Simulation summary

When monoclinic TlHSO4 (P21/c, monoclinic) is calculated with r²SCAN+rVV10, the mean net atomic charge of Tl from Bader analysis is 0.89 e, the mean net atomic charge of H from Bader analysis is 0.66 e, the mean net atomic charge of S from Bader analysis is 4.03 e and the mean net atomic charge of O from Bader analysis is -1.39 e.
We ran r²SCAN+rVV10 on K4HgBr6 (P4/mnc) and found that its mean net atomic charge of K from Bader analysis is 0.84 e, its mean net atomic charge of Hg from Bader analysis is 0.68 e and its mean net atomic charge of Br from Bader analysis is -0.68 e.
When tetragonal Ir5Rh2Fe (I4/mmm, tetragonal) is calculated with r2SCAN meta-GGA, the mean net atomic charge of Fe from Bader analysis is 0.90 e, the mean net atomic charge of Rh from Bader analysis is 0.10 e and the mean net atomic charge of Ir from Bader analysis is -0.22 e.
We ran r2SCAN meta-GGA on La4FeAu (C2/c) and found that its mean net atomic charge of La from Bader analysis is 0.83 e, its mean net atomic charge of Fe from Bader analysis is -1.39 e and its mean net atomic charge of Au from Bader analysis is -1.92 e.
When rhombohedral Sc3MnCa3Se8 (R-3m, rhombohedral) is calculated with r2SCAN meta-GGA, the mean net atomic charge of Ca from Bader analysis is 1.47 e, the mean net atomic charge of Mn from Bader analysis is 1.17 e, the mean net atomic charge of Sc from Bader analysis is 1.77 e and the mean net atomic charge of Se from Bader analysis is -1.36 e.
When monoclinic CoK2Cl2F2 (C2/m, monoclinic) is calculated with r²SCAN+U, the mean net atomic charge of K from Bader analysis is 0.88 e, the mean net atomic charge of Co from Bader analysis is 1.39 e, the mean net atomic charge of Cl from Bader analysis is -0.76 e and the mean net atomic charge of F from Bader analysis is -0.81 e.
We ran r2SCAN meta-GGA on cubic EuNaFr2F6 (Fm-3m, cubic) and found that its mean net atomic charge of Fr from Bader analysis is 0.93 e, its mean net atomic charge of Na from Bader analysis is 0.91 e, its mean net atomic charge of Eu from Bader analysis is 2.24 e and its mean net atomic charge of F from Bader analysis is -0.84 e.
We ran r2SCAN meta-GGA on scheelite europium orthovanadate and found that its mean net atomic charge of Eu from Bader analysis is 2.20 e, its mean net atomic charge of V from Bader analysis is 2.30 e and its mean net atomic charge of O from Bader analysis is -1.12 e.